First-principles data

At the PBE level, HfWC2 (P3m1) shows a density of states within about 0.4 eV of the Fermi level of 0.336 states/eV per atom.

At the LDA level, Co3Zn2 (R-3m) (no spin) shows a density of states within about 0.4 eV of the Fermi level of 1.552 states/eV per atom.

According to PBEsol, Al$_{6}$N$_{3}$PAs$_{2}$ (Cm) has a density of states within about 0.4 eV of the Fermi level of 0.033 states/eV per atom.

At the PBEsol level, the tungsten molybdenum sulfide W$_{2}$MoS$_{9}$ (Cmmm) (under an applied pressure of 0.5 GPa) shows a density of states within about 0.4 eV of the Fermi level of 0.593 states/eV per atom.

According to PBE, the zinc nickel oxide ZnNi$_{2}$O$_{4}$ (Imma) has a density of states within about 0.4 eV of the Fermi level of 0.557 states/eV per atom, a spin polarisation near the Fermi level of 14.09 % and a largest spin moment on one atom of 1.003 μB.

At the PBEsol level, the W-Fe compound WFe$_{2}$ (P6$_{3}$/mmc) (using the TiFe$_{2}$ cell parameters) (remark: doubtful) shows a density of states within about 0.4 eV of the Fermi level of 1.192 states/eV per atom, a spin polarisation near the Fermi level of 5.36 % and a largest spin moment on one atom of 0.989 μB.

At the r2SCAN level, the Ag-Cu-Al compound Ag$_{2}$CuAl$_{9}$ (P4/mmm) ((001) in-plane biaxial strain of +2.4%) shows a density of states within about 0.4 eV of the Fermi level of 0.341 states/eV per atom, an energy relative to the unstrained cell of 9.273 meV/atom and a mean in-plane stress, positive in tension of 3.994 GPa.

At the PBEsol level, the chromium hafnium niobium nitride CrHf$_{4}$NbN$_{6}$ (P$\bar{3}$m1) (-1.2% [0001] uniaxial strain) shows a density of states within about 0.4 eV of the Fermi level of 0.314 states/eV per atom, a spin polarisation near the Fermi level of -11.57 %, a largest spin moment on one atom of 1.767 μB and a uniaxial stress, positive in tension of -4.006 GPa.

At the r2SCAN level, the hafnium zirconium nitride HfZrN$_{2}$ (P$\bar{6}$m2) ((0001) in-plane biaxial strain of +3%) shows a density of states within about 0.4 eV of the Fermi level of 0.225 states/eV per atom.

At the r2SCAN level, Co3Ag2Cu (P3m1) shows a density of states within about 0.4 eV of the Fermi level of 0.626 states/eV per atom, a spin polarisation near the Fermi level of -56.20 % and a largest spin moment on one atom of 2.053 μB.

According to PBEsol, FeAs (P63/mmc) has a density of states within about 0.4 eV of the Fermi level of 0.951 states/eV per atom, a spin polarisation near the Fermi level of -33.47 % and a largest spin moment on one atom of 0.887 μB. Experimentally, FeAs (MnP type) has an ordered moment of 0.5 μB (for Fe, helical magnetic structure).

At the RPBE level, the hafnium zirconium nitride Hf$_{5}$ZrN$_{6}$ (P$\bar{6}$m2) ((11$\bar{2}$0) in-plane biaxial strain of -2.4%) shows a density of states within about 0.4 eV of the Fermi level of 0.219 states/eV per atom.

At the PBE level, the hafnium tantalum silicide HfTa$_{3}$Si$_{4}$ (Pmmn) shows a density of states within about 0.4 eV of the Fermi level of 0.422 states/eV per atom.

According to PBEsol, Si$_{3}$C$_{2}$Ge (P3m1) (under an applied pressure of 5 GPa) has a density of states within about 0.4 eV of the Fermi level of 0.166 states/eV per atom.

According to r2SCAN, the rhenium molybdenum oxide Re$_{3}$MoO$_{12}$ (Cmmm) has a density of states within about 0.4 eV of the Fermi level of 0.193 states/eV per atom.

At the PBEsol level, the chromium niobium sulfide CrNb$_{3}$S$_{6}$ (P6$_{3}$22) (non-spin-polarized) (remark: doubtful) shows a density of states within about 0.4 eV of the Fermi level of 0.513 states/eV per atom and an energy relative to the ferromagnetic start of 397.2 meV per Cr atom.